We ran r²SCAN on the (10-10) surface of Tb3Mn3Ga2Si [P-62m] (ending in Tb over Ga and Mn) and found that its mean surface energy is 1.55 J/m² and its mean tensile surface stress averaged over directions is 1.4 N/m. We ran r²SCAN on the Co2CrGa (100) surface [No. 225] (terminated by 2 Co, with CrGa beneath and, on the other side, CrGa-terminated, with 2 Co beneath) and found that its mean surface energy is 2.53 J/m² and its mean tensile surface stress averaged over directions is 1.7 N/m. We ran r²SCAN on a (010) slab of potassium strontium hexanitrocuprate(II) [No. 69] (N-terminated, with K2O4 beneath and, on the other side, terminated by 2 O, with SrCuN4O4 beneath) and found that its mean surface energy is 0.28 J/m², its empty surface states below conduction bottom is 0.42 eV and its mean tensile surface stress averaged over directions is 0.8 N/m. We ran r²SCAN on the Co2AlSi2 (10-10) surface [No. 164] (Al-terminated, with CoSi beneath and, on the other side, CoSi-terminated, with CoSi beneath) and found that its mean surface energy is 1.94 J/m² and its mean tensile surface stress averaged over directions is 2.2 N/m. When the Sr2MnSb2 (010) surface [No. 62] (Sr2MnSb2-terminated, with SrSb beneath and, on the other side, SrSb-terminated, with Mn beneath) is calculated with r2SCAN+rVV10, the mean surface energy is 0.82 J/m² and the mean tensile surface stress averaged over directions is 0.1 N/m. We ran r²SCAN on the ZnNi4O8 (01-12) surface [No. 166] (terminated by 2 O, with ZnNi2 beneath and, on the other side, O-terminated, with Ni2O2 beneath) and found that its mean surface energy is 1.05 J/m² and its mean tensile surface stress averaged over directions is 2.1 N/m. When the BaMg2PtAg (001) surface [No. 107] (terminated by half a plane of Ag, with Ba beneath and, on the other side, terminated by half a plane of Ag, with 2 Mg beneath) is calculated with r²SCAN, the mean surface energy is 0.74 J/m² and the mean tensile surface stress averaged over directions is 0.4 N/m. When the Ti3IrPtIn3 (0001) surface [No. 174] (IrPtIn3-terminated, with 3 Ti beneath and, on the other side, terminated by 3 Ti, with IrPtIn3 beneath) is calculated with r²SCAN, the mean surface energy is 1.61 J/m² and the mean tensile surface stress averaged over directions is 0.5 N/m. We ran r²SCAN on the Sr3La2N4 (101) surface [No. 12] (terminated by 2 N (out of SrLaN2), with Sr, SrLaN (out of SrLaN2) and SrLaN2 beneath and, on the other side, terminated by N (out of SrLaN2), with SrLa (out of SrLaN2) and SrLaN2 beneath) and found that its mean surface energy is 0.63 J/m² and its mean tensile surface stress averaged over directions is 0.7 N/m. When the La5Bi3 (0001) surface [No. 193] (terminated by 2 La, with La3Bi3 beneath and, on the other side, La3Bi3-terminated, with 2 La beneath) is calculated with r2SCAN+rVV10, the mean surface energy is 0.88 J/m² and the mean tensile surface stress averaged over directions is 1.0 N/m. We ran r²SCAN on the La4PtAu3 (010) surface [No. 25] (La2Au2-terminated, with La2PtAu beneath and, on the other side, La2PtAu-terminated, with La2Au2 beneath) and found that its mean surface energy is 0.97 J/m² and its mean tensile surface stress averaged over directions is 1.0 N/m. We ran r²SCAN on the (100) surface of HfMnSi [Pnma] (ending in Hf over Hf and, on the other side, ending in Mn over Si) and found that its mean surface energy is 2.55 J/m² and its mean tensile surface stress averaged over directions is 1.4 N/m. When the Sr2FeRuO6 (001) surface [No. 12] (terminated by half a plane of Fe, with O beneath) is calculated with r2SCAN+U, the mean surface energy is 1.47 J/m² and the mean tensile surface stress averaged over directions is -1.4 N/m. When the (111) surface of YAg2In [Fm-3m] (ending in half a plane of Ag over In and, on the other side, ending in half a plane of Ag over Y) is calculated with r²SCAN, the mean surface energy is 1.21 J/m² and the mean tensile surface stress averaged over directions is 1.4 N/m. We ran r²SCAN on the La4MgCo (100) surface [No. 216] (terminated by 2 Mg, with La beneath and, on the other side, terminated by 2 Co, with 2 La beneath) and found that its mean surface energy is 0.82 J/m² and its mean tensile surface stress averaged over directions is 0.3 N/m. We ran r²SCAN on the ScMgPd2Ga2 (0001) surface [No. 164] (Mg-terminated, with PdGa beneath and, on the other side, PdGa-terminated, with Sc beneath) and found that its mean surface energy is 1.03 J/m² and its mean tensile surface stress averaged over directions is 0.5 N/m.